First-principles data

We ran HSE06 with spin-orbit coupling where it matters, averaged at 300 K, over all directions on wurtzite AsGa (P63mc) and found that its direction-averaged hole mass from HSE06 is 0.39 m_e. As measured, AsGa (phase not stated) has a hole mass of 0.082 m_e (4 K). When AsInTeZn (R3m) is calculated with HSE06 with spin-orbit coupling where it matters, averaged at 300 K, over all directions, the direction-averaged hole mass from HSE06 is 0.47 m_e.